Simulation summary

Na$_{2}$TlTaSe$_{4}$ (space group Fmm2) by r²SCAN => electronic contribution to the dielectric constant 5.92, wavenumber of the softest optical phonon 25 cm⁻¹, highest Γ-point phonon frequency including LO–TO splitting 287 cm⁻¹, highest principal index of refraction 2.52, average Born effective charge of Tl 2.22 e
NaMgPO$_{4}$ (space group I-4) by r²SCAN => electronic contribution to the dielectric constant 2.23
cubic TlCaF$_{3}$ by r²SCAN => electronic contribution to the dielectric constant 2.79, lowest zone-centre optical mode frequency -52 cm⁻¹, highest Γ-point phonon frequency including LO–TO splitting 486 cm⁻¹
Rb2NaScF6 (space group Fm-3m) by r²SCAN => electronic contribution to the dielectric constant 2.12, wavenumber of the softest optical phonon 66 cm⁻¹, highest Γ-point phonon frequency including LO–TO splitting 555 cm⁻¹, highest principal index of refraction 1.46, maximum principal value of the scandium Born effective charge tensor 3.30 e
α-BiNbO$_{4}$ by HSE06 => electronic contribution to the dielectric constant 5.07, lowest zone-centre optical mode frequency 32 cm⁻¹, highest Γ-point phonon frequency including LO–TO splitting 907 cm⁻¹
Rb$_{2}$PbF$_{6}$ (space group P-3m1) by r²SCAN => electronic contribution to the dielectric constant 2.29
HfNF (space group Pmmn) by r²SCAN => electronic contribution to the dielectric constant 5.03
TiPN$_{3}$ (space group Cc) by r²SCAN => electronic contribution to the dielectric constant 5.69, lowest zone-centre optical mode frequency 157 cm⁻¹, highest Γ-point phonon frequency including LO–TO splitting 1355 cm⁻¹
BaH2TeO2F4 (space group Pmn21) by r²SCAN => electronic contribution to the dielectric constant 2.68, lowest zone-centre optical mode frequency 55 cm⁻¹, highest Γ-point phonon frequency including LO–TO splitting 3549 cm⁻¹, average polar-mode frequency ⟨ω⟩ 127 cm⁻¹
Mo4O11Br2 (space group C2) by r²SCAN => electronic contribution to the dielectric constant 5.32
Ca2TiO4 (space group Pbca) by r²SCAN => electronic contribution to the dielectric constant 4.56, lowest zone-centre optical mode frequency 93 cm⁻¹, highest Γ-point phonon frequency including LO–TO splitting 814 cm⁻¹, wavenumber of the lowest infrared-active vibration 113 cm⁻¹, static birefringence 5.39
Sr$_{3}$Ru(CN)$_{4}$ (space group P1) by r²SCAN => electronic contribution to the dielectric constant 5.17
Sb2Se3 (space group P63mc) by r²SCAN => electronic contribution to the dielectric constant 8.63 [lab value: Sb2Se3 (Pnma): electronic permittivity = 13.7 (along a, 300 K, infrared reflectance)]
K$_{2}$Zr$_{3}$OF$_{12}$ (space group R-3m) by r²SCAN => electronic contribution to the dielectric constant 2.49, wavenumber of the softest optical phonon 56 cm⁻¹, highest Γ-point phonon frequency including LO–TO splitting 688 cm⁻¹, Pekar factor 1/ε$_{∞}$ − 1/ε_0 0.300
TaB$_{2}$PO$_{8}$ (space group R3) by r²SCAN => electronic contribution to the dielectric constant 2.37
BaC$_{4}$O$_{4}$ (space group C2/m) by r²SCAN => electronic contribution to the dielectric constant 3.14